Simulation summary

compound  system  functional  remark  result
isolated system of one neutral selenium atom and one neutral tantalum atom  lowest state found, impact parameter b = 0, vs. Ecm  scalar-relativistic r²SCAN  not checked against measurements  distance of closest approach (at 1000 eV) 0.671 Å; distance of closest approach (at 3000 eV) 0.4964 Å
isolated system of one neutral niobium atom and one neutral gold atom  lowest state found, impact parameter b = 0, vs. Ecm  scalar-relativistic ωB97M-V  not checked against measurements  distance of closest approach (at 1000 eV) 0.730 Å; distance of closest approach (at 3000 eV) 0.533 Å
isolated system of one neutral beryllium atom and one neutral technetium atom  lowest state found, impact parameter b = 0, vs. Ecm  scalar-relativistic ωB97M-V  not checked against measurements  distance of closest approach (at 1 eV) 1.584 Å; distance of closest approach (at 3 eV) 1.448 Å; distance of closest approach (at 10 eV) 1.223 Å; distance of closest approach (at 30 eV) 0.999 Å; distance of closest approach (at 100 eV) 0.757 Å; distance of closest approach (at 300 eV) 0.543 Å
isolated system of one neutral magnesium atom and one neutral arsenic atom  lowest state found, impact parameter b = 0, vs. Ecm  scalar-relativistic r²SCAN  not checked against measurements  distance of closest approach (at 1000 eV) 0.4616 Å; distance of closest approach (at 3000 eV) 0.3053 Å
isolated system of one neutral copper atom and one neutral indium atom  lowest state found, impact parameter b = 0, vs. Ecm  scalar-relativistic CCSD(T)  not checked against measurements; less sure, as one determinant describes the pair poorly  distance of closest approach (at 100 eV) 1.103 Å
isolated system of one neutral sulfur atom and one neutral technetium atom  lowest state found, impact parameter b = 0, vs. Ecm  scalar-relativistic MP2  not checked against measurements  distance of closest approach (at 1 eV) 1.617 Å; distance of closest approach (at 3 eV) 1.558 Å; distance of closest approach (at 10 eV) 1.432 Å; distance of closest approach (at 30 eV) 1.251 Å; distance of closest approach (at 100 eV) 1.010 Å; distance of closest approach (at 300 eV) 0.784 Å
isolated system of one neutral nickel atom and one neutral rhodium atom  lowest state found, impact parameter b = 0, vs. Ecm  scalar-relativistic PBE0  not checked against measurements  distance of closest approach (at 1 eV) 1.711 Å; distance of closest approach (at 3 eV) 1.626 Å; distance of closest approach (at 10 eV) 1.467 Å; distance of closest approach (at 30 eV) 1.270 Å; distance of closest approach (at 100 eV) 1.030 Å; distance of closest approach (at 300 eV) 0.812 Å
an isolated pair of neutral S and Ni atoms  lowest electronic state found, head-on collision, by centre-of-mass energy  scalar-relativistic ωB97M-V  not checked against measurements  distance of closest approach (at 1000 eV) 0.4742 Å; distance of closest approach (at 3000 eV) 0.3186 Å
an isolated pair of neutral S and Co atoms  lowest electronic state found, head-on collision, by centre-of-mass energy  scalar-relativistic r²SCAN  not checked against measurements  distance of closest approach (at 300 eV) 0.684 Å; distance of closest approach (at 1000 eV) 0.4702 Å; distance of closest approach (at 3000 eV) 0.3152 Å
isolated system of one neutral cobalt atom and one neutral lead atom  lowest state found, impact parameter b = 0, vs. Ecm  scalar-relativistic r²SCAN  not checked against measurements; r2SCAN's free Co atom has a configuration that isn't the lowest in CCSD(T); lacks spin-orbit coupling, which matters here  distance of closest approach (at 1 eV) 1.901 Å; distance of closest approach (at 3 eV) 1.813 Å; distance of closest approach (at 10 eV) 1.640 Å; distance of closest approach (at 30 eV) 1.414 Å; distance of closest approach (at 100 eV) 1.144 Å
isolated system of one neutral iron atom and one neutral cadmium atom  lowest state found, impact parameter b = 0, vs. Ecm  scalar-relativistic CCSD(T)  not checked against measurements  distance of closest approach (at 3000 eV) 0.4334 Å
isolated system of one neutral chlorine atom and one neutral rhodium atom  lowest state found, impact parameter b = 0, vs. Ecm  scalar-relativistic r²SCAN  not checked against measurements  distance of closest approach (at 1 eV) 1.660 Å; distance of closest approach (at 3 eV) 1.592 Å; distance of closest approach (at 10 eV) 1.446 Å; distance of closest approach (at 30 eV) 1.251 Å; distance of closest approach (at 100 eV) 1.008 Å; distance of closest approach (at 300 eV) 0.793 Å
an isolated pair of neutral B and As atoms  lowest electronic state found, head-on collision, by centre-of-mass energy  scalar-relativistic PBE0  not checked against measurements  distance of closest approach (at 1000 eV) 0.3457 Å; distance of closest approach (at 3000 eV) 0.2082 Å
an isolated pair of neutral Ni and Tc atoms  lowest electronic state found, head-on collision, by centre-of-mass energy  scalar-relativistic MP2  not checked against measurements; less sure, as one determinant describes the pair poorly  distance of closest approach (at 100 eV) 1.015 Å; distance of closest approach (at 300 eV) 0.805 Å
isolated system of one neutral boron atom and one neutral platinum atom  lowest state found, impact parameter b = 0, vs. Ecm  scalar-relativistic MP2  not checked against measurements; lacks spin-orbit coupling, which matters here  distance of closest approach (at 1 eV) 1.305 Å; distance of closest approach (at 3 eV) 1.268 Å; distance of closest approach (at 10 eV) 1.175 Å; distance of closest approach (at 30 eV) 1.029 Å; distance of closest approach (at 100 eV) 0.826 Å
isolated system of one neutral carbon atom and one neutral ruthenium atom  lowest state found, impact parameter b = 0, vs. Ecm  scalar-relativistic r²SCAN  not checked against measurements  distance of closest approach (at 1 eV) 1.226 Å; distance of closest approach (at 3 eV) 1.191 Å; distance of closest approach (at 10 eV) 1.107 Å; distance of closest approach (at 30 eV) 0.977 Å; distance of closest approach (at 100 eV) 0.794 Å; distance of closest approach (at 300 eV) 0.606 Å